First-principles data

DFT (PBEsol) run on Ti4Ru3Cu (Pmmm) finished: bulk modulus = 208 GPa
hybrid DFT (HSE06) run on IrSi2 (Fm-3m) finished: formation energy = -0.60 eV/atom
DFT (PBEsol) run on Au2RbCs (P4/mmm) finished: bulk modulus = 16 GPa
LAK run on CuMgSe2 (Cm) finished: density of states within about 0.2 eV of the Fermi level = 0.587 states/eV per atom
hybrid DFT (HSE06) run on KCs3I4 (Cmmm) finished: electron effective mass = 0.36 m_e
DFT (r2SCAN) run on Sr3InO (Pm-3m), +2% biaxial strain in the (001) plane finished: density = 4.603 g/cm³, mean distance to the nearest neighbour = 2.802 Å, shortest distance from Sr to its first shell of neighbours = 2.523 Å, longest distance from Sr to its first shell of neighbours = 2.653 Å, strain normal to the (001) plane = -2.988 %
r²SCAN+D3(BJ) run on VTaHf2S4Se4 (C2/m) finished: magnetic moment = 0.17 μB/atom
DFT (r2SCAN) run on Zn2Sn2As3Sb (C2), -0.8% biaxial strain in the (001) plane finished: volume = 26.5 Å³/atom
hybrid DFT (HSE06) run on Cu3Au-type Mn3Ge, uniaxial strain ∥ [001]: +1.2% (remark: doubtful) finished: energy relative to the unstrained cell = 0.591 meV/atom, uniaxial stress, positive in tension = 0.964 GPa
DFT (PBEsol) run on Sn4O2F2IBr (Cmm2) finished: formation energy = -1.46 eV/atom
DFT (PBEsol) run on GeS2 (P3121), -1.5% biaxial strain in the (0001) plane finished: lowest optical phonon at the zone centre (negative if imaginary) = 59.24 cm⁻¹
hybrid DFT (HSE06) run on CdZn3S3Se (R3m), +4.5% shear strain between [0001] and [11-20] finished: theoretical band gap = 2.30 eV